DFT results

We ran DFT-HSE06 on NaCd2CrF8 [No. 65] and found that its theoretical Eg (direct) is 5.19 eV.